First-principles data

| formula | symmetry | case | theory | remark | result |
|---|---|---|---|---|---|
| monoclinic HfO2 | P21/c | vacancy of Hf next to a vacancy of O, charge -2, on the O site with 3 Hf at 2.04 to 2.14 Å, atom: Hf with 6 O at 1.92 to 2.25 Å, 2.3 Å from the defect | PBEsol ΔSCF on r2SCAN geometries | such values missed their lab check, which had only other elements; the frozen core may make Hf's shifts 10 to 20% too large | core-level Hf 4f binding-energy shift (relative to the perfect crystal) -0.43 eV |
| a-HfO2/a-SiO2 stack | - | Hf atom (bonded to 7 O at 2.03 to 2.33 Å; 0.2 Å into the amorphous HfO2 from the interface) in a stack | r2SCAN ΔSCF on HSE06 geometries | atoms' shifts narrowly missed their lab check; one small model of the interface; the frozen core made Hf's shifts 21% too large in test molecules | core-level Hf 4f binding-energy shift (relative to the mean line inside the amorphous HfO2) 0.71 eV |
| hafnium zirconate | #7 | Rh_Hf, polar orthorhombic phase, Hf and Zr in alternate (001) planes, charge -1, atom: Hf with 7 O at 2.02 to 2.29 Å, 3.8 Å from the defect | r2SCAN ΔSCF | such values missed their lab check, which had only other elements; the frozen core may make Hf's shifts 10 to 20% too large | core-level Hf 4f binding-energy shift (relative to the perfect crystal) -0.37 eV; initial-state part of the Hf 4f shift (relative to the perfect crystal) -0.37 eV; final-state (screening) part of the Hf 4f shift (relative to the perfect crystal) 0.00 eV |
| amorphous HfO2 sandwiched between TiN(001) electrodes with 5.2 additional O atoms/nm² | - | Hf atom (bonded to 7 O at 2.03 to 2.82 Å; 3.0 Å from the defect's centre; 2.8 Å into the amorphous HfO2 from the electrode's outer plane) at F on N's site (in the electrode's outer plane) in a stack | PBEsol ΔSCF on r2SCAN geometries | atoms' shifts narrowly missed their lab check; one small model of the interface; the stack has a lower, rebuilt form; includes a wider rearrangement of the stack; atoms move off their sites; the frozen core made Hf's shifts 21% too large in test molecules | core-level Hf 4f binding-energy shift (relative to the same atom without the defect) 0.01 eV; initial-state part of the Hf 4f shift (relative to the same atom without the defect) 0.10 eV; final-state (screening) part of the Hf 4f shift (relative to the same atom without the defect) -0.09 eV |